Simulation summary

## HoScSb2(11-20) surface (R-3m), film 4.2 angstroms in thickness
PBEsol results
work function: 4.49 eV